Computed values

Formula	Space group	Method	Calculated Eg (direct) [eV]
ordered AlP₀.₆As₀.₄	#160	r²SCAN0+D4	4.035
ordered ZrS₁.₅Se₀.₅	#156	rev-vdW-DF2	0.999